First-principles data

In₃CuSn (space group Cm); PBE; density of states within about 0.2 eV of the Fermi energy 0.418 states/eV per atom
Pt₃RhAl₄ (space group R3); PET-OMat-S (machine-learned potential) (remark: without LO-TO splitting); highest-frequency Γ mode without LO–TO splitting 344 cm^-1
rhombohedral Cr2Se3 (space group R-3); WC (remark: doubtful); density of states within about 0.2 eV of the Fermi energy 0.185 states/eV per atom; spin polarization around the Fermi energy 98.43 %
Ta₂RuCu (space group P4mm); PET-OMat-S (machine-learned potential) (remark: without LO-TO splitting); highest-frequency Γ mode without LO–TO splitting 204 cm^-1
TaTi₃Si₄ (space group Pmmm), biaxial ε∥ = +1.2%, (100) plane; LDA; V/N 14 A^3/atom
Ba₈Pb₂AsP (space group Amm2); MACE-MPA-0 (machine-learned potential); V/N 42 A^3/atom
Ti₂Ru₃Al₃ (space group P4̄m2), biaxial ε∥ = +1.6%, (100) plane; PBE; V/N 15 A^3/atom
CuAu-I ordered InGaAs2 (space group P-4m2), at 6 GPa; PET-MAD-S 1.6 (machine-learned potential) (remark: without LO-TO splitting); highest-frequency Γ mode without LO–TO splitting 267 cm^-1
HfZr₂TiO₈ (space group Cm); PBE; calculated E_gap 2.9 eV
ordered In₀.₅Ga₀.₅S (space group P6₃mc), biaxial ε∥ = -1.5%, (0001) plane; PBE0@PBE; calculated direct gap Eg,dir 2.937 eV
In3GaSe3S (space group P3m1), -1.5% biaxial strain in the (0001) plane; PBE+D3(BJ); strain perpendicular to the (0001) plane 0.893 %
Nb₃VO₈ (space group Cmmm), -2% [010] uniaxial strain; r²SCAN (remark: not the ground state); V/N 11 A^3/atom